First-principles data

formula  symmetry  functional  lowest optical phonon at the zone centre (negative if imaginary) [cm⁻¹]
Nb$_{2}$AuC  P6$_{3}$/mmc, #194  PET-OMat-S (machine-learned potential)  52.59